DFT results

InGa2N3 [Cmc21]; r2SCAN with spin–orbit coupling; intrinsic σ/τ along the a axis at 900 K 0.0015 ×10¹⁸ per Ω m s; b-axis electrical conductivity per relaxation time σ/τ of the undoped material at 900 K 0.0015 ×10¹⁸ per Ω m s; intrinsic electrical conductivity in the c direction divided by the relaxation time at 900 K 0.0015 ×10¹⁸ per Ω m s
Bi3O4F [P2/c]; r²SCAN; max. phonon frequency 669 cm-1; frequency of the uppermost LO branch as q → 0 661 cm-1; average phonon frequency ⟨ω⟩ 248 cm-1; Debye temperature ΘD based on the mean phonon frequency ⟨ω⟩ 476 K; width of the largest phonon bandgap 24 cm-1; phonon zero-point energy EZP 46.2 meV atom⁻¹
Sb4Se3S3 [Pmc21], electrons; HSE06 with spin–orbit coupling; thermopower at 600 K for a doping level of 1e+18 cm⁻³ -578 μV/K; thermopower at 600 K for a doping level of 1e+19 cm⁻³ -381 μV/K; thermopower at 600 K for a doping level of 1e+20 cm⁻³ -188 μV/K; thermopower at 600 K for a doping level of 1e+21 cm⁻³ -28 μV/K
boron carbide (B4C) [Cm], holes; HSE06 with spin–orbit coupling; thermopower at 600 K for a doping level of 1e+18 cm⁻³ 527 μV/K; thermopower at 600 K for a doping level of 1e+19 cm⁻³ 331 μV/K; thermopower at 600 K for a doping level of 1e+20 cm⁻³ 154 μV/K; thermopower at 600 K for a doping level of 1e+21 cm⁻³ 98 μV/K